Relaxed structures from a DFT study of Mg substituting for Al at the coincidence interface of RuAl(110) with O-terminated α-quartz SiO2(0001)

They can include metastable forms and reference structures, such as a clean host or a free molecule. Learned potentials proposed many of the starting structures, and made any amorphous part.

A periodic cell (Al66O72Ru66Si30), relaxed in r2SCAN with the first 38 atoms held:
234
Lattice="0 8.4365 0 -14.9137 0 0 -0.4803 -0.4658 24.4985" pbc="T T T"
Si -7.204 1.386 21.048
Si -12.244 1.448 21.085
Si -4.684 5.603 21.059
Si -9.737 5.685 21.062
Si -2.287 1.564 21.209
Si -14.626 5.866 21.15
O -5.94 1.934 21.897
O -3.353 5.96 21.913
O -13.342 0.714 22.037
O -10.944 1.733 22.004
O -10.786 4.905 22.041
O -5.75 5.009 22.131
O -13.321 6.007 22.081
O -8.534 6.11 22.073
O -8.107 0.61 22.187
O -1.005 1.626 22.215
O -3.445 1.168 22.319
O -0.766 5.387 22.341
Al -2.356 5.418 23.339
Al -5.171 1.172 23.378
Al -14.395 1.254 23.397
Ru -10.044 3.383 23.498
Ru -6.549 3.363 23.513
Al -11.093 0.989 23.643
Al -8.234 5.227 23.639
Al -11.251 5.661 23.627
Ru -9.485 7.542 23.556
Ru -12.856 7.611 23.581
Ru -3.693 7.573 23.608
Al -8.305 1.555 23.715
Ru -0.801 3.388 23.709
Al -14.129 5.356 23.68
Ru -6.838 7.683 23.672
Al -2.236 1.227 23.808
Ru -3.743 3.349 23.796
Al -5.337 5.646 23.759
Ru -0.823 7.485 23.801
Ru -12.723 3.238 23.884
Ru -6.243 1.709 1.105
Ru -12.247 1.81 1.054
Ru -3.243 5.903 1.112
Ru -9.246 5.952 1.14
Ru -0.344 6.004 1.145
Ru -9.261 1.721 1.184
Ru -0.246 1.694 1.197
Ru -3.339 1.752 1.188
Al -7.767 3.837 1.166
Al -4.845 3.858 1.247
Ru -12.217 5.921 1.181
Ru -6.301 5.957 1.181
Al -10.739 8.045 1.163
Al -4.759 8.047 1.202
Al -1.743 3.811 1.295
Al -13.816 3.889 1.323
Al -10.638 3.867 1.315
Al -13.652 8.054 1.263
Al -7.779 8.059 1.259
Al -1.865 8.097 1.278
Al -13.693 1.713 3.321
Al -10.758 1.725 3.31
Al -7.732 1.702 3.295
Al -4.815 1.725 3.314
Al -1.794 1.712 3.304
Ru -12.23 3.83 3.343
Ru -9.22 3.811 3.345
Ru -6.292 3.837 3.296
Ru -3.295 3.818 3.314
Al -13.729 5.942 3.32
Al -10.717 5.928 3.325
Al -4.756 5.928 3.274
Al -1.799 5.938 3.309
Al -7.792 5.95 3.307
Ru -12.207 8.038 3.312
Ru -6.258 8.035 3.326
Ru -3.31 8.048 3.319
Ru -0.301 8.045 3.308
Ru -9.258 8.053 3.314
Ru -0.302 3.822 3.372
Ru -6.266 1.707 5.443
Ru -3.296 1.709 5.41
Ru -0.288 1.705 5.429
Al -10.767 3.812 5.428
Al -7.719 3.816 5.428
Al -4.793 3.82 5.395
Al -1.815 3.811 5.424
Ru -6.268 5.934 5.396
Ru -3.277 5.933 5.405
Ru -0.318 5.926 5.436
Al -13.76 8.022 5.394
Al -10.697 8.034 5.41
Al -7.768 8.041 5.44
Al -4.767 8.039 5.449
Al -1.801 8.046 5.415
Ru -12.24 1.677 5.46
Ru -9.246 1.727 5.452
Al -13.682 3.822 5.458
Ru -12.221 5.94 5.466
Ru -9.238 5.905 5.476
Al -4.769 5.93 7.438
Al -10.78 1.699 7.522
Al -7.735 1.667 7.527
Al -1.814 1.706 7.473
Ru -3.322 3.819 7.493
Ru -0.304 3.809 7.506
Al -13.757 5.879 7.51
Al -7.698 5.962 7.526
Ru -12.274 8.009 7.527
Al -13.721 1.733 7.567
Al -4.737 1.693 7.555
Ru -9.199 3.81 7.595
Ru -6.301 3.809 7.585
Al -10.735 5.903 7.558
Al -1.811 5.932 7.572
Ru -9.327 8.034 7.637
Ru -6.239 8.034 7.568
Ru -3.244 8.032 7.557
Ru -0.274 8.032 7.587
Ru -12.153 3.797 7.698
Al -1.839 3.927 9.449
Ru -9.306 1.646 9.586
Al -4.728 3.706 9.577
Al -13.923 3.791 9.614
Ru -9.165 6.006 9.622
Ru -6.236 1.731 9.706
Ru -0.386 1.677 9.663
Ru -7.853 3.852 9.694
Ru -12.319 5.837 9.675
Ru -6.103 5.832 9.727
Ru -3.47 5.917 9.73
Al -1.81 7.949 9.684
Ru -13.605 8.029 9.661
Ru -11.02 8.039 9.695
Al -7.574 8.026 9.656
Al -4.707 8.126 9.654
Ru -3.13 1.741 9.816
Ru -10.401 3.859 9.841
Ru -0.277 5.935 9.758
Ru -12.27 1.771 9.887
Al -7.805 1.712 11.504
Ru -12.219 3.656 11.483
Ru -9.321 8.002 11.494
Al -1.877 5.697 11.646
Al -10.79 5.969 11.625
Al -4.744 1.775 11.717
Al -1.483 2.56 11.718
Al -14.057 1.115 11.761
Al -7.69 6.256 11.779
Al -13.589 6.317 11.924
Al -10.47 1.936 11.968
Al -5.525 5.057 12.118
O -4.719 3.427 12.709
O -2.169 4.048 12.655
O -8.832 2.564 12.789
O -7.285 4.67 12.794
O -14.454 8.02 12.784
O -14.915 2.387 12.944
O -13.552 4.694 12.877
O -11.944 6.714 12.922
O -6.126 6.763 12.859
O -10.431 0.515 13.113
O -4.727 0.653 13.057
O -1.818 6.688 13.067
Si -8.224 3.732 13.741
Si -3.435 3.802 13.677
Si -0.82 7.676 13.799
Si -5.669 8.036 13.788
Si -14.09 3.514 13.85
Si -11.229 7.798 13.925
O -1.653 0.533 14.327
O -4.09 5.117 14.342
O -6.981 0.41 14.368
O -9.44 4.578 14.395
O -12.938 2.719 14.691
O -12.37 0.128 14.774
O -2.964 2.743 14.772
O -7.331 3.011 14.875
O -15.032 4.301 14.909
O -10.22 7.028 14.943
O -15.072 6.98 15.1
O -4.94 7.415 15.109
Si -7.136 1.535 15.534
Si -2.209 1.499 15.493
Si -12.411 1.497 15.63
Si -9.633 5.673 15.592
Si -4.466 5.994 15.672
Si -14.685 5.603 15.819
O -10.94 1.809 16.221
O -13.116 5.662 16.182
O -8.176 5.901 16.25
O -5.796 1.645 16.421
O -0.955 1.98 16.389
O -3.269 0.858 16.521
O -8.402 1.156 16.451
O -3.098 6.124 16.5
O -5.629 5.287 16.559
O -10.642 5.118 16.732
O -13.408 1.224 16.86
O -0.616 5.445 17.176
Si -9.776 1.375 17.268
Si -7.06 5.434 17.331
Si -4.609 1.131 17.378
Si -12.089 5.402 17.402
Si -14.852 1.445 17.523
Si -2.142 5.556 17.663
O -10.118 -0.012 18.034
O -4.998 -0.261 18.082
O -0.467 0.049 18.148
O -7.475 4.043 18.053
O -2.631 4.09 18.096
O -12.6 4.116 18.24
O -9.611 2.558 18.352
O -12.038 6.684 18.386
O -6.985 6.562 18.481
O -4.369 2.224 18.552
O -14.707 2.543 18.695
O -2.174 6.578 18.907
Si -8.561 3.494 19.145
Si -11.094 7.76 19.149
Si -3.56 3.433 19.234
Si -6.023 7.629 19.204
Si -13.641 3.566 19.351
Si -1.229 7.79 19.389
O -6.89 0.395 19.815
O -11.98 0.504 19.796
O -4.538 4.554 19.832
O -9.321 4.739 19.818
O -14.505 4.767 19.992
O -2.19 0.427 20.095
O -7.897 2.661 20.346
O -10.304 7.029 20.349
O -5.201 6.981 20.412
O -12.831 2.849 20.536
O -2.622 2.943 20.465
O -15.084 7.253 20.478

A slab (Al65MgO72Ru66Si30, net moment 1.9 μB), relaxed in r2SCAN with the first 38 atoms held:
234
Lattice="0 8.4365 0 -14.9137 0 0 0 0 36.77" pbc="T T F"
Si -7.204 1.386 15.148
Si -12.244 1.448 15.185
Si -4.684 5.603 15.159
Si -9.737 5.685 15.162
Si -14.626 5.866 15.25
Si -2.287 1.564 15.309
O -5.94 1.934 15.997
O -3.353 5.96 16.013
O -13.342 0.714 16.137
O -10.944 1.733 16.104
O -10.786 4.905 16.141
O -5.75 5.009 16.231
O -13.321 6.007 16.181
O -8.534 6.11 16.173
O -8.107 0.61 16.287
O -1.005 1.626 16.315
O -3.445 1.168 16.419
O -0.766 5.387 16.441
Al -2.356 5.418 17.439
Al -5.171 1.172 17.478
Al -14.395 1.254 17.497
Ru -10.044 3.383 17.598
Ru -6.549 3.363 17.613
Al -11.093 0.989 17.743
Al -8.234 5.227 17.739
Al -11.251 5.661 17.727
Ru -9.485 7.542 17.656
Ru -12.856 7.611 17.681
Ru -3.693 7.573 17.708
Al -8.305 1.555 17.815
Ru -0.801 3.388 17.809
Al -14.129 5.356 17.78
Ru -6.838 7.683 17.772
Al -2.236 1.227 17.909
Ru -3.743 3.349 17.896
Al -5.337 5.646 17.859
Ru -0.823 7.485 17.901
Ru -12.723 3.238 17.984
O -13.85 2.839 6.516
O -3.94 2.79 6.52
O -1.364 6.989 6.505
O -8.907 2.719 6.586
O -11.407 6.955 6.597
O -6.419 6.984 6.592
O -14.807 1.984 7.496
O -4.861 2.014 7.595
O -12.311 6.102 7.625
O -2.321 6.218 7.552
O -9.785 1.904 7.669
O -7.321 6.194 7.673
Si -13.894 3.19 8.094
Si -8.885 3.176 8.137
Si -3.903 3.24 8.072
Si -6.386 7.44 8.143
Si -1.371 7.438 8.057
Si -11.424 7.354 8.165
O -2.024 0.367 8.549
O -9.603 4.503 8.648
O -4.53 4.61 8.582
O -12.162 0.229 8.693
O -7.047 0.357 8.651
O -14.597 4.506 8.655
O -2.671 2.877 9.045
O -12.681 2.799 9.082
O -7.62 2.885 9.101
O -10.179 7.028 9.141
O -5.139 7.108 9.113
O -0.158 7.075 9.058
Si -2.125 1.498 9.686
Si -14.579 5.693 9.74
Si -4.608 5.717 9.746
Si -12.166 1.429 9.768
Si -7.103 1.506 9.776
Si -9.632 5.644 9.784
O -10.679 1.66 10.346
O -13.098 5.897 10.349
O -0.686 1.807 10.356
O -8.163 5.869 10.413
O -3.164 5.987 10.425
O -5.652 1.75 10.451
O -3.145 0.978 10.83
O -8.156 1.051 10.916
O -5.642 5.191 10.874
O -13.168 1.053 10.992
O -10.643 5.183 10.966
O -0.664 5.326 10.96
Si -4.582 1.187 11.531
Si -9.639 1.252 11.516
Si -7.1 5.387 11.538
Si -14.644 1.339 11.579
Si -12.116 5.462 11.561
Si -2.138 5.508 11.582
O -5.073 8.215 12.143
O -0.334 0.001 12.245
O -7.546 3.987 12.212
O -2.606 4.081 12.176
O -10.072 8.3 12.213
O -12.646 4.135 12.306
O -9.653 2.457 12.591
O -12.093 6.668 12.632
O -4.419 2.252 12.74
O -14.619 2.487 12.719
O -7.03 6.535 12.671
O -2.111 6.603 12.781
Si -8.616 3.459 13.312
Si -3.534 3.455 13.337
Si -6.039 7.633 13.307
Si -11.106 7.739 13.321
Si -13.642 3.555 13.438
Si -1.216 7.783 13.425
O -6.902 0.408 13.913
O -11.974 0.524 13.894
O -4.506 4.581 13.928
O -9.375 4.741 13.912
O -14.522 4.74 14.098
O -2.16 0.431 14.164
O -7.92 2.687 14.529
O -5.181 6.995 14.502
O -10.321 7.053 14.541
O -12.827 2.853 14.633
O -2.597 2.951 14.567
O -0.221 7.22 14.565
Ru -12.733 1.353 19.648
Ru -6.719 1.248 19.701
Ru -3.726 5.443 19.715
Ru -9.725 5.491 19.736
Ru -0.831 5.542 19.743
Ru -0.733 1.232 19.796
Ru -9.74 1.26 19.775
Ru -3.823 1.291 19.785
Al -8.244 3.376 19.762
Al -5.325 3.401 19.849
Ru -12.699 5.44 19.759
Ru -6.781 5.498 19.776
Al -11.22 7.583 19.751
Al -5.239 7.584 19.802
Al -14.32 3.422 19.932
Al -11.105 3.401 19.913
Al -2.23 3.351 19.896
Al -14.138 7.593 19.854
Al -8.26 7.598 19.857
Al -2.347 7.637 19.881
Al -8.212 1.249 21.872
Al -14.184 1.265 21.914
Al -11.241 1.278 21.888
Al -5.289 1.275 21.914
Al -2.285 1.257 21.897
Ru -12.714 3.381 21.928
Ru -9.695 3.364 21.939
Ru -6.774 3.383 21.9
Ru -3.778 3.368 21.924
Al -14.217 5.49 21.891
Al -11.202 5.476 21.897
Al -8.26 5.503 21.897
Al -5.246 5.476 21.874
Al -2.292 5.491 21.915
Ru -12.691 7.591 21.893
Ru -9.748 7.602 21.907
Ru -6.74 7.587 21.921
Ru -3.792 7.595 21.925
Ru -0.78 7.593 21.912
Ru -0.799 3.372 21.978
Ru -12.718 1.245 24.025
Ru -9.724 1.28 24.008
Ru -6.756 1.267 24.023
Ru -3.771 1.264 24.017
Ru -0.789 1.263 24.014
Al -11.237 3.374 24.022
Al -8.216 3.376 24.04
Al -5.279 3.371 24.027
Ru -12.72 5.501 24.014
Ru -9.725 5.468 24.029
Ru -6.75 5.483 24.003
Ru -3.781 5.487 24.017
Ru -0.783 5.485 24.011
Al -14.215 7.593 24.012
Al -11.211 7.592 24.021
Al -8.264 7.591 24.027
Al -5.264 7.596 24.041
Al -2.268 7.591 24.024
Al -14.175 3.372 24.054
Al -2.3 3.375 24.051
Al -11.216 1.264 26.031
Al -11.232 5.484 26.037
Al -8.238 1.233 26.084
Al -14.232 1.296 26.099
Al -5.255 1.269 26.129
Al -2.272 1.26 26.117
Ru -3.797 3.374 26.134
Ru -0.785 3.376 26.139
Al -14.221 5.449 26.087
Al -8.218 5.515 26.094
Al -5.28 5.479 26.105
Al -2.268 5.488 26.1
Ru -6.759 7.595 26.14
Ru -3.747 7.593 26.126
Ru -12.624 3.371 26.244
Ru -9.683 3.378 26.242
Ru -6.819 3.373 26.197
Ru -12.772 7.593 26.24
Ru -9.826 7.589 26.24
Ru -0.718 7.589 26.182
Ru -9.777 1.196 28.138
Ru -12.665 1.336 28.136
Ru -12.68 5.412 28.139
Ru -9.781 5.556 28.138
Al -5.244 7.605 28.141
Al -14.305 3.369 28.228
Al -5.28 3.362 28.184
Al -2.294 3.356 28.151
Al -8.151 7.587 28.228
Al -2.247 7.607 28.18
Ru -0.774 1.246 28.266
Ru -6.775 1.283 28.254
Ru -3.758 1.261 28.31
Ru -6.744 5.465 28.285
Ru -3.767 5.485 28.252
Ru -0.787 5.499 28.263
Ru -8.39 3.375 28.448
Ru -14.072 7.598 28.435
Ru -10.963 3.378 28.483
Ru -11.489 7.592 28.476
Al -5.294 1.221 30.139
Al -2.288 5.436 30.142
Al -14.089 1.157 30.159
Al -8.343 1.361 30.167
Ru -12.763 3.381 30.211
Al -8.353 5.379 30.168
Al -5.228 5.53 30.153
Al -14.113 5.584 30.165
Ru -9.689 7.59 30.211
Al -11.22 1.269 30.266
Al -11.233 5.486 30.269
Mg -2.239 1.313 30.401

A slab (Al65MgO72Ru66Si30, net moment 1.6 μB), relaxed in r2SCAN with the first 38 atoms held:
234
Lattice="0 8.4365 0 -14.9137 0 0 0 0 36.77" pbc="T T F"
Si -7.204 1.386 15.148
Si -12.244 1.448 15.185
Si -4.684 5.603 15.159
Si -9.737 5.685 15.162
Si -14.626 5.866 15.25
Si -2.287 1.564 15.309
O -5.94 1.934 15.997
O -3.353 5.96 16.013
O -13.342 0.714 16.137
O -10.944 1.733 16.104
O -10.786 4.905 16.141
O -5.75 5.009 16.231
O -13.321 6.007 16.181
O -8.534 6.11 16.173
O -8.107 0.61 16.287
O -1.005 1.626 16.315
O -3.445 1.168 16.419
O -0.766 5.387 16.441
Al -2.356 5.418 17.439
Al -5.171 1.172 17.478
Al -14.395 1.254 17.497
Ru -10.044 3.383 17.598
Ru -6.549 3.363 17.613
Al -11.093 0.989 17.743
Al -8.234 5.227 17.739
Al -11.251 5.661 17.727
Ru -9.485 7.542 17.656
Ru -12.856 7.611 17.681
Ru -3.693 7.573 17.708
Al -8.305 1.555 17.815
Ru -0.801 3.388 17.809
Al -14.129 5.356 17.78
Ru -6.838 7.683 17.772
Al -2.236 1.227 17.909
Ru -3.743 3.349 17.896
Al -5.337 5.646 17.859
Ru -0.823 7.485 17.901
Ru -12.723 3.238 17.984
O -13.852 2.837 6.517
O -3.94 2.79 6.52
O -1.363 6.989 6.504
O -8.907 2.719 6.586
O -11.407 6.956 6.597
O -6.419 6.984 6.591
O -14.807 1.982 7.498
O -4.861 2.014 7.595
O -12.311 6.102 7.624
O -2.321 6.217 7.551
O -9.785 1.904 7.669
O -7.322 6.194 7.673
Si -13.894 3.189 8.094
Si -8.885 3.176 8.137
Si -3.903 3.24 8.072
Si -6.386 7.44 8.142
Si -1.37 7.437 8.057
Si -11.424 7.354 8.165
O -2.024 0.366 8.549
O -9.602 4.503 8.648
O -4.53 4.609 8.582
O -12.162 0.229 8.694
O -7.047 0.357 8.651
O -14.596 4.505 8.655
O -2.671 2.876 9.045
O -12.68 2.799 9.082
O -7.62 2.885 9.101
O -10.179 7.028 9.141
O -5.139 7.108 9.112
O -0.157 7.074 9.058
Si -2.125 1.498 9.686
Si -14.579 5.693 9.74
Si -4.608 5.717 9.746
Si -12.166 1.428 9.768
Si -7.102 1.506 9.776
Si -9.632 5.644 9.783
O -10.678 1.659 10.346
O -13.098 5.897 10.349
O -0.686 1.807 10.356
O -8.163 5.87 10.413
O -3.164 5.987 10.425
O -5.651 1.75 10.45
O -3.145 0.978 10.831
O -8.156 1.051 10.916
O -5.642 5.191 10.875
O -13.168 1.053 10.992
O -10.643 5.183 10.966
O -0.664 5.326 10.96
Si -4.581 1.187 11.531
Si -9.639 1.252 11.516
Si -7.1 5.387 11.538
Si -14.644 1.339 11.579
Si -12.116 5.462 11.561
Si -2.138 5.508 11.582
O -5.074 8.215 12.143
O -0.334 0.001 12.245
O -7.546 3.987 12.212
O -2.605 4.081 12.176
O -10.071 8.3 12.213
O -12.646 4.135 12.306
O -9.653 2.457 12.59
O -12.093 6.668 12.631
O -4.419 2.253 12.74
O -14.619 2.487 12.719
O -7.03 6.535 12.672
O -2.111 6.603 12.781
Si -8.616 3.459 13.312
Si -3.534 3.455 13.337
Si -6.039 7.633 13.307
Si -11.106 7.739 13.32
Si -13.642 3.555 13.438
Si -1.216 7.783 13.425
O -6.902 0.408 13.913
O -11.974 0.524 13.894
O -4.505 4.581 13.928
O -9.375 4.741 13.912
O -14.522 4.74 14.098
O -2.16 0.431 14.164
O -7.92 2.687 14.529
O -5.181 6.995 14.503
O -10.321 7.053 14.541
O -12.827 2.853 14.633
O -2.597 2.951 14.567
O -0.221 7.22 14.566
Ru -12.732 1.352 19.648
Ru -6.72 1.246 19.701
Ru -3.725 5.441 19.713
Ru -9.724 5.49 19.737
Ru -0.831 5.541 19.742
Ru -0.732 1.229 19.795
Ru -9.741 1.257 19.776
Ru -3.824 1.289 19.784
Al -8.246 3.374 19.76
Al -5.326 3.399 19.847
Ru -12.699 5.438 19.759
Ru -6.782 5.497 19.776
Al -11.221 7.581 19.754
Al -5.24 7.582 19.804
Al -2.228 3.349 19.894
Al -14.32 3.42 19.929
Al -11.103 3.399 19.912
Al -14.135 7.59 19.855
Al -8.26 7.597 19.858
Al -2.347 7.636 19.881
Al -8.215 1.247 21.876
Al -14.18 1.263 21.916
Al -11.239 1.274 21.893
Al -5.291 1.272 21.913
Al -2.285 1.254 21.897
Ru -12.712 3.377 21.923
Ru -9.696 3.362 21.942
Ru -6.778 3.379 21.894
Ru -3.777 3.366 21.917
Al -14.217 5.487 21.891
Al -11.206 5.475 21.896
Al -8.257 5.5 21.899
Al -5.247 5.474 21.871
Al -2.291 5.489 21.913
Ru -12.692 7.589 21.897
Ru -9.747 7.6 21.911
Ru -6.742 7.586 21.925
Ru -3.793 7.593 21.925
Ru -0.779 7.591 21.913
Ru -0.797 3.37 21.973
Ru -12.712 1.238 24.035
Ru -9.724 1.276 24.023
Ru -6.759 1.261 24.028
Ru -3.777 1.26 24.015
Ru -0.786 1.26 24.011
Al -14.163 3.368 24.038
Al -11.245 3.37 24.016
Al -8.21 3.374 24.037
Al -5.289 3.369 23.996
Al -2.298 3.371 24.037
Ru -12.725 5.501 24.015
Ru -9.729 5.466 24.024
Ru -6.744 5.484 24.007
Ru -3.782 5.485 24.013
Ru -0.786 5.482 24.012
Al -14.22 7.59 24.023
Al -11.21 7.589 24.028
Al -8.263 7.589 24.035
Al -5.261 7.594 24.05
Al -2.27 7.589 24.023
Al -11.238 5.482 26.029
Al -8.233 1.232 26.108
Al -14.23 1.282 26.098
Al -11.207 1.26 26.068
Al -5.267 1.254 26.141
Al -2.273 1.253 26.1
Ru -3.827 3.371 26.091
Ru -0.759 3.373 26.109
Al -14.227 5.458 26.097
Al -8.223 5.511 26.076
Al -5.257 5.492 26.123
Al -2.279 5.49 26.105
Ru -3.735 7.591 26.137
Ru -9.695 3.374 26.211
Ru -6.804 3.371 26.193
Ru -12.773 7.591 26.245
Ru -6.757 7.591 26.151
Ru -0.736 7.587 26.2
Ru -12.625 3.365 26.252
Ru -9.822 7.588 26.254
Al -2.306 3.372 27.983
Ru -12.681 1.327 28.145
Ru -12.676 5.405 28.135
Ru -9.779 5.55 28.112
Ru -9.748 1.178 28.193
Al -14.325 3.369 28.242
Al -5.249 3.366 28.186
Ru -6.76 5.462 28.242
Al -5.228 7.601 28.161
Ru -0.806 1.249 28.275
Ru -6.766 1.296 28.28
Ru -3.724 1.264 28.317
Ru -3.742 5.479 28.329
Ru -0.811 5.488 28.285
Al -8.14 7.595 28.262
Al -2.25 7.587 28.254
Ru -8.389 3.372 28.372
Ru -14.096 7.583 28.449
Ru -10.953 3.358 28.47
Ru -11.503 7.577 28.488
Al -5.251 1.258 30.139
Al -8.348 5.339 30.144
Al -5.289 5.491 30.132
Al -14.139 1.186 30.155
Al -2.231 1.961 30.214
Ru -12.763 3.355 30.215
Al -2.233 4.763 30.219
Al -14.121 5.527 30.15
Ru -9.758 7.516 30.197
Al -11.257 1.237 30.276
Al -11.224 5.423 30.263
Mg -8.302 1.509 30.449

A slab (Al65MgO72Ru66Si30, net moment 1.8 μB), relaxed in r2SCAN with the first 38 atoms held:
234
Lattice="0 8.4365 0 -14.9137 0 0 0 0 36.77" pbc="T T F"
Si -7.204 1.386 15.148
Si -12.244 1.448 15.185
Si -4.684 5.603 15.159
Si -9.737 5.685 15.162
Si -14.626 5.866 15.25
Si -2.287 1.564 15.309
O -5.94 1.934 15.997
O -3.353 5.96 16.013
O -13.342 0.714 16.137
O -10.944 1.733 16.104
O -10.786 4.905 16.141
O -5.75 5.009 16.231
O -13.321 6.007 16.181
O -8.534 6.11 16.173
O -8.107 0.61 16.287
O -1.005 1.626 16.315
O -3.445 1.168 16.419
O -0.766 5.387 16.441
Al -2.356 5.418 17.439
Al -5.171 1.172 17.478
Al -14.395 1.254 17.497
Ru -10.044 3.383 17.598
Ru -6.549 3.363 17.613
Al -11.093 0.989 17.743
Al -8.234 5.227 17.739
Al -11.251 5.661 17.727
Ru -9.485 7.542 17.656
Ru -12.856 7.611 17.681
Ru -3.693 7.573 17.708
Al -8.305 1.555 17.815
Ru -0.801 3.388 17.809
Al -14.129 5.356 17.78
Ru -6.838 7.683 17.772
Al -2.236 1.227 17.909
Ru -3.743 3.349 17.896
Al -5.337 5.646 17.859
Ru -0.823 7.485 17.901
Ru -12.723 3.238 17.984
O -13.851 2.838 6.516
O -3.94 2.79 6.52
O -1.363 6.989 6.504
O -8.907 2.719 6.586
O -11.407 6.956 6.597
O -6.419 6.984 6.591
O -14.807 1.983 7.497
O -4.861 2.014 7.595
O -12.311 6.102 7.624
O -2.321 6.218 7.551
O -9.785 1.904 7.669
O -7.322 6.195 7.673
Si -13.894 3.189 8.094
Si -8.885 3.176 8.137
Si -3.903 3.24 8.072
Si -6.386 7.44 8.142
Si -1.37 7.438 8.057
Si -11.425 7.354 8.165
O -2.023 0.367 8.548
O -9.602 4.503 8.648
O -4.53 4.61 8.582
O -12.162 0.229 8.694
O -7.046 0.357 8.651
O -14.596 4.506 8.655
O -2.671 2.877 9.045
O -12.68 2.8 9.082
O -7.62 2.885 9.101
O -10.179 7.028 9.141
O -5.139 7.108 9.112
O -0.158 7.075 9.057
Si -2.125 1.498 9.686
Si -14.579 5.693 9.739
Si -4.608 5.717 9.746
Si -12.166 1.429 9.768
Si -7.102 1.506 9.776
Si -9.632 5.644 9.783
O -10.678 1.659 10.346
O -13.098 5.898 10.349
O -0.686 1.807 10.356
O -8.163 5.87 10.413
O -3.164 5.987 10.425
O -5.651 1.75 10.451
O -3.145 0.977 10.83
O -8.156 1.051 10.916
O -5.642 5.191 10.874
O -13.168 1.053 10.992
O -10.643 5.183 10.965
O -0.664 5.326 10.96
Si -4.581 1.187 11.531
Si -9.639 1.252 11.515
Si -7.1 5.387 11.538
Si -14.644 1.339 11.579
Si -12.116 5.462 11.56
Si -2.138 5.508 11.582
O -5.073 8.215 12.143
O -0.334 0.001 12.245
O -7.546 3.987 12.212
O -2.605 4.081 12.177
O -10.071 8.3 12.214
O -12.646 4.136 12.306
O -9.653 2.458 12.59
O -12.093 6.668 12.631
O -4.418 2.253 12.74
O -14.619 2.487 12.719
O -7.03 6.535 12.671
O -2.111 6.603 12.78
Si -8.616 3.459 13.312
Si -3.533 3.455 13.337
Si -6.039 7.633 13.307
Si -11.106 7.739 13.321
Si -13.642 3.555 13.438
Si -1.216 7.783 13.425
O -6.902 0.408 13.913
O -11.974 0.524 13.894
O -4.505 4.581 13.928
O -9.375 4.741 13.912
O -14.522 4.74 14.098
O -2.16 0.431 14.164
O -7.92 2.687 14.529
O -5.181 6.995 14.502
O -10.321 7.053 14.541
O -12.827 2.853 14.633
O -2.596 2.951 14.567
O -0.221 7.22 14.566
Ru -12.732 1.353 19.648
Ru -6.72 1.247 19.701
Ru -3.725 5.442 19.714
Ru -9.725 5.491 19.737
Ru -0.831 5.542 19.742
Ru -0.732 1.231 19.795
Ru -9.741 1.258 19.776
Ru -3.823 1.29 19.784
Al -8.246 3.375 19.76
Al -5.327 3.4 19.848
Ru -12.699 5.439 19.759
Ru -6.782 5.497 19.776
Al -11.221 7.582 19.754
Al -5.24 7.583 19.804
Al -14.32 3.421 19.93
Al -11.103 3.4 19.913
Al -2.23 3.35 19.894
Al -14.136 7.591 19.855
Al -8.26 7.597 19.858
Al -2.347 7.637 19.881
Al -8.215 1.247 21.875
Al -14.183 1.266 21.915
Al -11.239 1.276 21.892
Al -5.294 1.273 21.912
Al -2.282 1.257 21.896
Ru -12.71 3.378 21.924
Ru -9.694 3.362 21.943
Ru -6.78 3.381 21.896
Ru -3.78 3.367 21.918
Al -14.217 5.489 21.891
Al -11.205 5.476 21.897
Al -8.257 5.502 21.899
Al -5.247 5.475 21.873
Al -2.292 5.491 21.914
Ru -12.693 7.592 21.897
Ru -9.748 7.601 21.91
Ru -6.741 7.586 21.923
Ru -3.791 7.595 21.924
Ru -0.779 7.592 21.913
Ru -0.798 3.373 21.971
Ru -12.717 1.242 24.032
Ru -9.725 1.278 24.02
Ru -6.763 1.262 24.027
Ru -3.774 1.262 24.009
Ru -0.783 1.262 24.015
Al -14.164 3.373 24.034
Al -11.239 3.372 24.022
Al -8.213 3.375 24.049
Al -5.294 3.369 24.005
Al -2.302 3.374 24.032
Ru -12.723 5.503 24.015
Ru -9.728 5.466 24.025
Ru -6.744 5.483 24.009
Ru -3.783 5.485 24.015
Ru -0.785 5.486 24.011
Al -14.219 7.592 24.026
Al -11.213 7.591 24.023
Al -8.264 7.588 24.031
Al -5.258 7.595 24.042
Al -2.268 7.591 24.024
Al -11.234 5.481 26.027
Al -8.243 1.231 26.106
Al -14.222 1.288 26.115
Al -11.222 1.264 26.053
Al -5.255 1.258 26.121
Al -2.276 1.254 26.099
Ru -3.826 3.376 26.093
Ru -0.764 3.375 26.099
Al -14.226 5.465 26.094
Al -8.223 5.51 26.081
Al -5.263 5.487 26.127
Al -2.275 5.496 26.104
Ru -6.749 7.593 26.139
Ru -3.734 7.59 26.135
Ru -12.631 3.37 26.245
Ru -9.693 3.37 26.243
Ru -6.818 3.369 26.215
Ru -9.827 7.589 26.239
Ru -0.728 7.594 26.208
Ru -12.766 7.598 26.252
Al -2.304 3.377 27.982
Ru -12.674 5.423 28.124
Ru -9.783 5.544 28.118
Ru -9.793 1.185 28.175
Ru -12.662 1.342 28.175
Al -14.334 3.381 28.206
Al -5.246 3.374 28.187
Al -8.139 7.584 28.199
Al -5.225 7.588 28.152
Ru -6.752 1.281 28.258
Ru -3.732 1.266 28.317
Ru -0.815 1.258 28.282
Ru -6.765 5.455 28.257
Ru -3.735 5.481 28.327
Ru -0.803 5.499 28.283
Al -2.249 7.59 28.254
Ru -8.404 3.346 28.447
Ru -10.98 3.37 28.49
Ru -14.08 7.619 28.457
Ru -11.485 7.596 28.497
Al -5.259 1.247 30.133
Al -5.278 5.494 30.131
Al -14.117 5.632 30.149
Al -14.157 1.25 30.166
Al -8.305 1.297 30.175
Al -2.233 1.978 30.221
Ru -12.82 3.459 30.18
Al -2.216 4.775 30.217
Al -8.351 5.306 30.157
Ru -9.627 7.501 30.176
Al -11.227 5.481 30.269
Mg -11.226 1.263 30.578
